Calculated properties

trigonal Th2KTe2Se (space group P-3m1, #164) was studied in r²SCAN, where its B_0 equals 44 GPa. Zr2TiMoSi2 (space group P-4m2) was studied in r²SCAN, where its B_0 equals 161 GPa. Within r²SCAN, tetragonal Pt2Pd2Ni (space group I4/mmm, #139) is found to have a B_0 of 219 GPa. tetragonal Ag6Pd5Sb (space group P4/mmm, #123) was studied in r²SCAN, where its B_0 equals 131 GPa.